Calculated properties

We ran rev-vdW-DF2 on cyclo[C(C(C)(CH3))CHCHC(C)CHCH]* + O* → cyclo[C(C(C)(CH3))CHCC(C)CHCH]* + OH* on Ru(10-11) (remark: this method missed its lab check) and found that its activation barrier from the separately adsorbed reactants is 1.64 eV.